cesium hexafluorobismuthate (CsBiF$_6$) (space group No. 148), (10$\bar{1}$0) surface plane
functional: r²SCAN
E$_{surf}$: 0.13 J m-2

Tm13In2 (space group P-1), (-211) surface
functional: r²SCAN
E$_{surf}$: 1.08 J m-2

WMoNiP$_3$ (space group No. 12), (100) surface plane, spin-unpolarized
functional: r²SCAN
E$_{surf}$: 1.50 J m-2

bismuth diselenide (BiSe$_2$) (space group No. 12), (001) surface plane
functional: r2SCAN+rVV10
E$_{surf}$: 0.26 J m-2

Ti2IrAl3 (space group P63/mmc), (10-10) surface
functional: r²SCAN
E$_{surf}$: 1.61 J m-2

CoAl5 (space group I4/mcm), (310) surface, no spin
functional: PBEsol
E$_{surf}$: 1.48 J m-2

SrAg2Se2 (space group P-3m1), (0001) surface
functional: r²SCAN
E$_{surf}$: 0.36 J m-2

niobium arsenide (NbAs) (space group No. 109), (110) surface plane
functional: r²SCAN
E$_{surf}$: 1.98 J m-2

hexagonal Sb$_2$Te (space group No. 164), (0001) surface plane
functional: r2SCAN+rVV10
E$_{surf}$: 0.21 J m-2

selenium hexafluoride (SeF$_6$) (space group No. 148), (10$\bar{1}$4) surface plane
functional: r2SCAN+rVV10
E$_{surf}$: 0.11 J m-2

CdIn$_4$Sb$_4$Se (space group No. 8), (30$\bar{2}$) surface plane
functional: r2SCAN+rVV10
E$_{surf}$: 0.52 J m-2

Fe$_7$InN$_2$ (space group No. 225), (110) surface plane
functional: r²SCAN
E$_{surf}$: 1.65 J m-2

TiVRe$_2$ (space group No. 225), (221) surface plane
functional: r²SCAN
E$_{surf}$: 3.52 J m-2

SrGeTeO$_6$ (space group No. 149), (11$\bar{2}$2) surface plane
functional: r²SCAN
E$_{surf}$: 1.03 J m-2

Hf4ZrC4 (space group P-1), (103) surface
functional: r²SCAN
E$_{surf}$: 1.95 J m-2

Tl$_5$Nb$_2$S$_4$Br$_9$ (space group No. 71), (211) surface plane
functional: r2SCAN+rVV10
remark: perhaps lowered by a distortion
E$_{surf}$: 0.24 J m-2